A neutral Ga atom on Si's site in Si(001)-2×1, clean, simulated with four surface dimers per cell (cell cross-section 1.18 nm² parallel to the surface) was studied in r²SCAN+rVV10 (remark: this method missed its lab check; may include the trapping of the dopant's carrier), where its segregation energy from the ninth atomic layer to the sixth atomic layer (negative if favourable) equals -0.02 eV.

Within HSE06-D3(BJ)//r²SCAN+rVV10, a neutral Sn atom on Si's site in hydrogen-passivated silicon (001) 2×1 surface at +3.0% strain parallel to the surface (cell cross-section 2.51 nm² parallel to the surface) (remark: r2SCAN+rVV10 missed its lab check) is found to have a segregation energy from the ninth atomic layer to the sixth atomic layer (negative if favourable) of -0.01 eV.

A neutral N atom on C's site in H-covered diamond(001)-2×1 (cell cross-section 1.01 nm² parallel to the surface) was studied in r²SCAN+rVV10 (remark: this method missed its lab check; a carrier lies partly on the slab's underside), where its segregation energy from the ninth atomic layer to the sixth atomic layer (negative if favourable) equals 0.15 eV and its segregation energy from the ninth atomic layer to the top atomic layer, with that site's H gone to the gas as ½ H2 (negative if favourable) equals -2.58 eV.

Within rev-vdW-DF2//r²SCAN+rVV10, a neutral P atom on Si's site in chlorine-covered silicon (001) 2×1 surface (cell cross-section 2.36 nm² parallel to the surface) (remark: r2SCAN+rVV10 missed its lab check) is found to have a segregation energy from the ninth atomic layer to the sixth atomic layer (negative if favourable) of 0.00 eV and a segregation energy from the ninth atomic layer to the top atomic layer, with that site's Cl gone to the gas as ½ Cl2 (negative if favourable) of 1.01 eV.